formula	system	functional	remark	free surface segregation energy of an interstitial solute relative to bulk WSi2, solute left in place on cleaving (< 0 when bound) [eV]
C11b-WSi2 (112)[1-10] STGB with interstitial B	one solute atom per 0.82 nm²	r²SCAN	not checked against measurements	-1.96